DFT results

At the HSEsol level, Hg substituting for Ga in a sheet of GaSe (doped with 12.5% mercury, biaxially strained in-plane by -1%) shows a calculated gap between the highest occupied and lowest unoccupied levels of 0.000 eV.